Crystal	Symmetry	Theory	Remark	Pugh ratio (K/G)	Compressional wave velocity [km/s]	Shear wave velocity [km/s]	v<sub>m</sub> [km/s]	Debye temp. [K]	Minimum phonon thermal conductivity [W/m-K]
U<sub>2</sub>IrC<sub>2</sub>	I4/mmm, #139	r2SCAN	metallic, and in good metals electrons carry most of the heat	2.99	4.16	2.00	2.25	270	0.74
Ti<sub>6</sub>NbSn	Amm2, #38	r2SCAN	metallic, and in good metals electrons carry most of the heat	2.64	5.42	2.72	3.05	348	0.89
MgZn2-type ErRe<sub>2</sub>	-	r2SCAN	metallic, and in good metals electrons carry most of the heat	3.69	4.29	1.92	2.16	245	0.65
Ru<sub>4</sub>AlGe<sub>3</sub>	P4/mmm, #123	r2SCAN	metallic, and in good metals electrons carry most of the heat	3.54	5.64	2.56	2.88	361	1.1